First-principles data

We ran LAK ΔSCF on r2SCAN geometries on a Ti atom (bonded to 1 O at 1.89 Å and 5 N at 2.05 to 2.16 Å; bonded to the added O; in the electrode's outer plane) at interstitial O (1.7 Å into the amorphous HfO2 from the electrode's outer plane) in a stack of amorphous HfO2 sandwiched between TiN(001) electrodes (remark: atoms' shifts narrowly missed their lab check; one small model of the interface; the stack has a lower, rebuilt form; includes a wider rearrangement of the stack; atoms move off their sites) and found that its Ti 2p binding energy shift with respect to the same atom without the defect is 0.19 eV.
We ran PBEsol ΔSCF on r2SCAN geometries on a N dopant on an O site (N_O) in anatase titanium dioxide (space group I4_1/amd) (charge -1, atom: Ti with 1 N at 1.92 Å and 5 O at 1.94 to 2.12 Å, 1.9 Å from the defect) (remark: such values missed their lab check, which had only other elements) and found that its Ti 2p core-level binding energy shift from the defect-free crystal is -0.61 eV.
When a Ti atom (bonded to 3 N at 2.08 to 2.12 Å, 1 H at 2.14 Å and 3 O at 2.20 to 2.44 Å; bonded to the added H; in the electrode's outer plane that the polarization points away from) at interstitial H (2.2 Å into the orthorhombic Hf0.5Zr0.5O2 from the electrode's outer plane that the polarization points away from) in a stack of TiN(111)–orthorhombic Hf0.5Zr0.5O2–TiN(111) sandwich structure with its oxygen content raised by 5.6 atoms/nm² is calculated with LAK ΔSCF on r2SCAN geometries (remark: atoms' shifts narrowly missed their lab check; one small model of the interface; the oxide has a head-to-head domain wall), the Ti 2p binding energy shift with respect to the same atom without the defect is 0.04 eV.
We ran PBEsol ΔSCF on r2SCAN geometries on a Ti atom (bonded to 1 O at 1.97 Å and 5 N at 2.08 to 2.18 Å; 4.2 Å from the defect's centre; in the electrode's outer plane) at H on O's site (2.0 Å into the monoclinic ZrO2(010) from the electrode's outer plane) in a stack of monoclinic ZrO2(010) between TiN(001) electrodes with 5.5 more O per nm² (remark: atoms' shifts narrowly missed their lab check; one small model of the interface; includes a wider rearrangement of the stack; atoms move off their sites) and found that its Ti 2p binding energy shift with respect to the same atom without the defect is -0.54 eV, its contribution of initial-state effects to the titanium 2p XPS shift compared with the same atom without the defect is -0.48 eV and its Ti 2p ΔBE, final-state part (with defect minus without, same atom) is -0.06 eV.